Simulation summary

According to RPBE on r2SCAN geometries, dissolved Mn in HfB2 (P6/mmm, no. 191) (chemical-potential range limited by precipitation of the pure elements or by vacancies forming spontaneously, without other compounds as competing phases) (remark: the same calculation in r2SCAN missed its lab check; may not be converged with the cell's size; this route is in doubt) has an equilibrium activation energy of diffusion by Hf vacancies, from its most stable site (Hf-rich) of 9.49 eV and an equilibrium activation energy of diffusion by Hf vacancies, from its most stable site (B-rich) of 6.55 eV.